## As2 Au2 K3 Rb1 in Pm, No. 6
r²SCAN+rVV10 results
energy offset between the first and second valence bands: 0.56 eV

## Ag1 Au1 Br3 in P-1, No. 2
r²SCAN+rVV10 results
magnetic moment per atom: 0.00 μ_B/atom

## Ag2 Y8 Zn1 in C2/m, No. 12
DFT-r2SCAN results
⟨q_Bader⟩(Y): 1.04 e
⟨q_Bader⟩(Ag): -2.79 e
⟨q_Bader⟩(Zn): -2.74 e

## V4Al5 in C2/m
DFT-r2SCAN results
46 component of the elastic stiffness tensor in Voigt notation: 13.2 GPa

## Ga2 Pd5 Yb1 in I4/mmm, No. 139
DFT-r2SCAN results
electron occupation of the 4s subshell per gallium atom: 1.0
occupied Ga 4s band center relative to the Fermi level: -7.53 eV
electron occupation of the 4p subshell per gallium atom: 2.1
occupied Ga 4p band center relative to the Fermi level: -4.23 eV

## SrCa2PdPt6B2 in R-3m
DFT-r2SCAN results
B0: 142 GPa

## C26H32N2NiO2S4 in P-1, No. 2
r²SCAN with spin–orbit coupling results
valence-band spin splitting: 0.00 meV
linear-in-k valence-band spin-splitting parameter: 0.00 eV Å
conduction-band spin splitting Δc: 0.00 meV
CB spin-splitting coefficient α: 0.00 eV Å

## Mg6CoSn2 in P-62m
DFT-r2SCAN results
Fermi-level density of states: 0.47 per eV per atom

## Ni1 Ru1 Ti4 in P4/mmm, No. 123
DFT-r2SCAN results
Fermi-level density of states: 0.77 per eV per atom

## Pd2 Pt1 Sc5 in I4/mcm, No. 140
DFT-r2SCAN results
nearest-neighbour spacing d(Pd–Pd): 2.62 Å
nearest-neighbour bond length d(Sc–Pd): 2.64 Å
nearest-neighbour bond length d(Sc–Pt): 2.87 Å

## C16H12O5Zn in P2/c, No. 13
r²SCAN+rVV10 results
mean atomic volume: 9.6 Å³ per atom

## Sc2FePtC in P4/mmm
DFT-r2SCAN results
Im ε_inter at ħω = 0.5 eV: 33
Im ε_inter at ħω = 0.75 eV: 29
Im ε_inter at ħω = 1 eV: 31
Im ε_inter at ħω = 1.25 eV: 20
Im ε_inter at ħω = 1.5 eV: 15
Im ε_inter at ħω = 2 eV: 14